DFT results

r2SCAN+rVV10 run on Ga(acac)3 on α-Al2O3(0001) bearing 15.3 nm⁻² bridging OH, adsorbed as the whole molecule, 0.73 per square nanometre finished: smallest H-acceptor separation among surface-donated O-H···O hydrogen bonds = 2.04 angstrom, maximum adsorption-induced Ga–O bond length change = 0.035 angstrom, maximum adsorption-induced C–O bond length change = 0.015 angstrom, largest C-C bond length change, adsorbed minus free molecule = -0.011 angstrom